Simulation summary

K<sub>2</sub>Li<sub>2</sub>SnTe<sub>4</sub> [Fmm2, no. 42] was studied in GGA-PBEsol, where its formation enthalpy equals -0.78 eV per atom.